## a-AlN, reaction Al-N + HBr → Al-Br + H-N of one molecule with one Al-N bond, at one 1.9 Å bond picked as typical, with the attacked Al bonded to 4 N, and the leaving N to 4 Al at angles of 112°, 116° and 121° to the bond, in the product
r²SCAN+rVV10 results
remark: a learned potential made the glass; other bonds change too; the molecule falls apart with no barrier; the attacked bond doesn't fully break
Bader effective charge of the Al being attacked: 2.42 e
leaving N Bader charge: -2.01 e
q<sub>Bader</sub>(Br of the molecule): -0.86 e
Bader effective charge of the H atom that undergoes transfer: 0.36 e

## amorphous Al2O3, reaction Al-O + H2S → Al-SH + H-O of one molecule with one Al-O bond, at one 1.88 Å bond picked for a low transition state and for a low product, with the attacked Al bonded to 5 O, and the leaving O to 3 Al at angles of 94° and 131° to the bond, at the transition state
r²SCAN+rVV10 results
remark: a learned potential made the glass; other bonds change too; the attacked bond doesn't fully break; a higher saddle may lie on the way
Bader effective charge of the Al being attacked: 2.51 e
leaving O Bader charge: -1.56 e
q<sub>Bader</sub>(S of the molecule): -0.52 e
Bader effective charge of the H atom that undergoes transfer: 0.39 e

## a-MgAl<sub>2</sub>O<sub>4</sub>, reaction Al-O + H2O → Al-OH + H-O of one molecule with one Al-O bond, at one 1.84 Å bond picked for a low transition state, with the attacked Al bonded to 5 O, and the leaving O to 2 Al and 1 Mg at angles of 94° and 141° to the bond, before the molecule comes
r²SCAN+rVV10 results
remark: a learned potential made the glass
Bader effective charge of the Al being attacked: 2.49 e
leaving O Bader charge: -1.64 e

## amorphous HfAl2O5, reaction Al-O + HF → Al-F + H-O of one molecule with one Al-O bond, at one 1.74 Å bond picked as typical, with the attacked Al bonded to 4 O, and the leaving O to 3 Al at angles of 111° and 133° to the bond, before the molecule comes
r²SCAN+rVV10 results
remark: a learned potential made the glass
Bader effective charge of the Al being attacked: 2.49 e
leaving O Bader charge: -1.66 e

## a-Al<sub>3</sub>O<sub>3</sub>N, reaction Al-N + H2O → Al-OH + H-N of one molecule with one Al-N bond, at one 1.82 Å bond picked as typical, with the attacked Al bonded to 2 O and 2 N, and the leaving N to 4 Al at angles of 106°, 115° and 127° to the bond, in the product
r²SCAN+rVV10 results
remark: a learned potential made the glass; other bonds change too; the attacked bond doesn't fully break
Bader effective charge of the Al being attacked: 2.46 e
leaving N Bader charge: -2.04 e
q<sub>Bader</sub>(O of the molecule): -1.52 e
Bader effective charge of the H atom that undergoes transfer: 0.42 e